First-principles data

According to r²SCAN, AuAlBi (P4/nmm) has an electronic density of states at the Fermi level N(EF) of 0.35 per eV per atom.